* LaYPt4Ni6 in Immm, spins alternating (010) planes: HSE06 (remark: doubtful: it includes the strain energy of another functional's geometry) energy relative to the ferromagnetic start -69.76 meV per Ni atom